Simulation summary

Formula & Symmetry & Method & Result \\
\hline
Hf₆PdBi₂ & P6̄2m, hexagonal & r²SCAN & main component V_zz of the EFG tensor at Pd 12.2 ×10²¹ V/m²; quadrupole asymmetry parameter for palladium 0.00; Pd NQCC (absolute value) 194 MHz; highest nuclear quadrupole resonance frequency of palladium 58.3 MHz; main component V_zz of the EFG tensor at Bi -1.27 ×10²¹ V/m²; quadrupole asymmetry parameter for bismuth 0.00 \\
Ti₈WBi₂ & C2/m, monoclinic & r²SCAN & main component V_zz of the EFG tensor at W -35.5 ×10²¹ V/m²; quadrupole asymmetry parameter for tungsten 0.55; main component V_zz of the EFG tensor at Bi -16.3 ×10²¹ V/m²; quadrupole asymmetry parameter for bismuth 0.48; Bi NQCC (absolute value) 166 MHz; highest nuclear quadrupole resonance frequency of bismuth 27.1 MHz \\
La₅Sn₃O & I4/mcm, tetragonal & r²SCAN & main component V_zz of the EFG tensor at O -0.23 ×10²¹ V/m²; quadrupole asymmetry parameter for oxygen 0.00; O NQCC (absolute value) 0.140 MHz; highest nuclear quadrupole resonance frequency of oxygen 0.042 MHz \\
LaNiAlN & P4/nmm, tetragonal & r²SCAN & main component V_zz of the EFG tensor at La 0.69 ×10²¹ V/m²; quadrupole asymmetry parameter for lanthanum 0.00; La NQCC (absolute value) 3.44 MHz; highest nuclear quadrupole resonance frequency of lanthanum 0.738 MHz; main component V_zz of the EFG tensor at Ni -0.35 ×10²¹ V/m²; quadrupole asymmetry parameter for nickel 0.00 \\
NiPt₃B₂ & Pm, monoclinic & r²SCAN & main component V_zz of the EFG tensor at Ni -4.97 ×10²¹ V/m²; quadrupole asymmetry parameter for nickel 0.32; Ni NQCC (absolute value) 19.5 MHz; highest nuclear quadrupole resonance frequency of nickel 9.91 MHz \\
K₃Fe₂Br₈ & P1̄, triclinic & r²SCAN+U+rVV10 & main component V_zz of the EFG tensor at Fe 10.6 ×10²¹ V/m²; quadrupole asymmetry parameter for iron 0.11 \\
C₂₆H₂₈CdN₄O₈ & P1̄, triclinic & r²SCAN+rVV10 & main component V_zz of the EFG tensor at Cd -10.3 ×10²¹ V/m²; quadrupole asymmetry parameter for cadmium 0.63 \\
HfNbSb & Pnma, orthorhombic & r²SCAN & main component V_zz of the EFG tensor at Hf 9.85 ×10²¹ V/m²; quadrupole asymmetry parameter for hafnium 0.68; Hf NQCC (absolute value) 802 MHz; highest nuclear quadrupole resonance frequency of hafnium 163 MHz; main component V_zz of the EFG tensor at Nb -6.59 ×10²¹ V/m²; quadrupole asymmetry parameter for niobium 0.59 \\